DFT results

We ran PET-OMat-S (machine-learned potential) on Cr3Si-type triniobium aluminide and found that its shear modulus (Hill average) is 30.19 GPa, its Young's modulus (Hill average) is 84.63 GPa, its elastic constant C11 is 180.0 GPa, its elastic constant C12 is 125.5 GPa, its elastic constant C44 is 32.31 GPa and its Poisson's ratio (Hill average) is 0.402. When Fr2TiH6 in P-3m1 is calculated with PET-MAD-S 1.6+D3(BJ) (machine-learned potential), the shear modulus (Hill average) is 8.99 GPa, the Young's modulus (Hill average) is 23.00 GPa, the elastic constant C11 is 34.29 GPa, the elastic constant C12 is 13.30 GPa, the elastic constant C13 is 13.61 GPa and the elastic constant C33 is 17.14 GPa. We ran MACE-MPA-0 (machine-learned potential) on CaMgZnSi2 in I-4m2 and found that its shear modulus (Hill average) is 31.59 GPa, its Young's modulus (Hill average) is 79.86 GPa, its elastic constant C11 is 102.0 GPa, its elastic constant C12 is 24.52 GPa, its elastic constant C13 is 33.30 GPa and its elastic constant C33 is 125.8 GPa. We ran PET-OMAD-S (machine-learned potential) on LiTaOsSn in F-43m and found that its shear modulus (Hill average) is 68.83 GPa, its Young's modulus (Hill average) is 183.1 GPa, its elastic constant C11 is 232.3 GPa, its elastic constant C12 is 152.8 GPa, its elastic constant C44 is 99.39 GPa and its Poisson's ratio (Hill average) is 0.330.